{"compound": "VTa₂TiC₃", "space_group": "R3m", "method": "RPA@r2SCAN", "formation energy from the elements [eV/atom]": -0.66}
{"compound": "NiMn₂PdPt₂Fe₂", "space_group": "C2/m", "method": "PBEsol", "formation energy from the elements [eV/atom]": -0.08}
{"compound": "Pt₅W", "space_group": "P4/mmm", "method": "PET-OMat-S (machine-learned potential)", "formation energy from the elements [eV/atom]": -0.16}
{"compound": "Ti2ZnBr4", "space_group": "C2/m", "method": "LDA", "remark": "doubtful: it includes the strain energy of another functional's geometry", "formation energy from the elements [eV/atom]": -1.09}
{"compound": "Zn3STe2", "space_group": "P3m1", "method": "PBEsol+D3(BJ)", "remark": "doubtful: it includes the strain energy of another functional's geometry", "formation energy from the elements [eV/atom]": -0.43}
{"compound": "Ga₂MnV₃C₂", "space_group": "P3̄m1", "system": "ordered P3̄m1 structure with 0% unlike-atom pairs", "method": "PBEsol", "formation energy from the elements [eV/atom]": -0.47}
{"compound": "Cu₂Co", "space_group": "I4/mmm", "method": "PBEsol", "formation energy from the elements [eV/atom]": 0.13}
{"compound": "Al₆CuPtIr", "space_group": "P4mm", "method": "MACE-MPA-0 (machine-learned potential)", "formation energy from the elements [eV/atom]": -0.46}
{"compound": "Hg₂Au₂Ca₃Sb₄", "space_group": "P3̄m1", "method": "MACE-MPA-0 (machine-learned potential)", "formation energy from the elements [eV/atom]": -0.58}
{"compound": "Sn₉CuAg₂", "space_group": "C2/m", "method": "PBEsol", "formation energy from the elements [eV/atom]": 0.06}
{"compound": "NbZrSi₂P₂", "space_group": "P4mm", "method": "MS-PBEl", "formation energy from the elements [eV/atom]": -0.71}
{"compound": "MoTi₅", "space_group": "P6/mmm", "method": "RPA@r2SCAN", "formation energy from the elements [eV/atom]": 0.08}
{"compound": "CdGaCsCl₆", "space_group": "P312", "method": "HSE06", "formation energy from the elements [eV/atom]": -1.42}
{"compound": "Ga₂Sb₂NP₃", "space_group": "P3m1", "method": "HSE06", "remark": "doubtful: it includes the strain energy of another functional's geometry", "formation energy from the elements [eV/atom]": 0.13}
{"compound": "Pd₃NiZr₄Sb₄", "space_group": "Fmm2", "method": "rev-vdW-DF2", "formation energy from the elements [eV/atom]": -0.49}
{"compound": "NiRu₅Nb₂", "space_group": "Pmmm", "method": "PBEsol", "formation energy from the elements [eV/atom]": -0.17}
{"compound": "InLiRb₂H₆", "space_group": "Fm3̄m", "method": "PBEsol", "formation energy from the elements [eV/atom]": -0.16}
{"compound": "CuScSe2", "space_group": "P3m1", "method": "RPA@r2SCAN", "remark": "doubtful: it includes the strain energy of another functional's geometry", "formation energy from the elements [eV/atom]": -1.28}
{"compound": "PtNiBa₂O₆", "space_group": "P3m1", "method": "PBEsol", "formation energy from the elements [eV/atom]": -1.67}
{"compound": "Sn₂CdCa₄", "space_group": "R3̄m", "method": "PET-OMat-S (machine-learned potential)", "formation energy from the elements [eV/atom]": -0.59}
{"compound": "VGaF3", "space_group": "Pm-3m", "method": "PBEsol", "formation energy from the elements [eV/atom]": -1.99}
{"compound": "MoW₂TaSe₈", "space_group": "Imm2", "method": "rev-vdW-DF2", "formation energy from the elements [eV/atom]": -0.64}
{"compound": "HgAg₂Br₂I₂", "space_group": "P1", "method": "PET-OMat-S (machine-learned potential)", "formation energy from the elements [eV/atom]": -0.47}
{"compound": "WPtSe4", "space_group": "C2/m", "method": "r2SCAN+rVV10", "formation energy from the elements [eV/atom]": -0.26}